Formula, System, Method, Remark, Minimum energy thermochemically required for the reaction at 0 K [eV]
gas-phase ion-pair formation e⁻ + Cu(acac)(NH3) → Cu(acac)⁻ + NH3⁺ + e⁻, acac: acetylacetonato, B2GP-PLYP-D3(BJ)//ωB97X-D3(BJ), not checked against measurements, 11.01
RuH⁺ formation from gas-phase Ru(O)H (e⁻ + Ru(O)H → RuH⁺ + O + 2e⁻), -, B2GP-PLYP-D3(BJ)//ωB97X-D3(BJ), not checked against measurements; a ground state's spin is unsure, 13.30
gas-phase DEA channel Ge(SH)4 + e⁻ → Ge(SH)3⁻ + SH, -, PBE0-D3(BJ)//ωB97X-D3(BJ), not checked against measurements, 0.28
the gas-phase dissociative electron attachment e⁻ + Nb(OEt) → Nb + OEt⁻, -, r2SCAN-D4//ωB97X-D3(BJ), not checked against measurements, 2.56
the gas-phase dissociative electron attachment e⁻ + La(OH) → La + OH⁻, -, r2SCAN-D4//ωB97X-D3(BJ), not checked against measurements; an atom's spin-orbit lowering may be too small, 3.58
dissociative ionization of gaseous TaF2(OH) to TaF2⁺ + OH + 2e⁻ by electron impact, -, B2GP-PLYP-D3(BJ)//ωB97X-D3(BJ), not checked against measurements, 13.67
gas-phase dissociative electron attachment e⁻ + AlMeI2 → AlMeI⁻ + I, -, B2GP-PLYP-D3(BJ)//ωB97X-D3(BJ), not checked against measurements, 1.83
gas-phase ion-pair formation e⁻ + Ge(NMe2) → Ge⁺ + NMe2⁻ + e⁻, -, CCSD(T)//ωB97X-D3(BJ), not checked against measurements, 10.52
dissociative ionization of gaseous SnI2 into SnI + I⁺ + 2 e⁻ by electron impact, -, ωB97M-V//ωB97X-D3(BJ), not checked against measurements, 12.84
the gas-phase dissociative ionization e⁻ + GaMe2Cl → GaMeCl + CH3⁺ + 2 e⁻, -, r2SCAN-D4//ωB97X-D3(BJ), not checked against measurements, 13.09
dissociative attachment process e + CCl3O → Cl⁻ + COCl2 in the gas phase, parent molecule: trichloromethoxy radical, B2GP-PLYP-D3(BJ)//ωB97X-D3(BJ), not checked against measurements, -4.33
the gas-phase ion-pair formation e⁻ + MePO3H2 → CH3PO2OH⁺ (rearranged) + H⁻ + e⁻, parent molecule: methylphosphonic acid, CCSD(T)//ωB97X-D3(BJ), not checked against measurements, 11.91